Calculated properties

Calculations on the reaction Ti(C6H6)2(g) + 3 Al(C2H5)3(g) → Al3Ti(s) + 2 C6H6(g) + 9 C2H4(g) + 9/2 H2(g) with RPBE//rev-vdW-DF2 (remark: this method missed its lab check, putting depositions too far uphill) yield a reaction energy (electronic) of 4.94 eV, a Δ$_{r}$G at 200 °C, p$_{i}$ = 1 bar for every gas of -3.26 eV, a Δ$_{r}$G at 300 °C, p$_{i}$ = 1 bar for every gas of -4.71 eV and a Δ$_{r}$G at 400 °C, p$_{i}$ = 1 bar for every gas of -6.15 eV.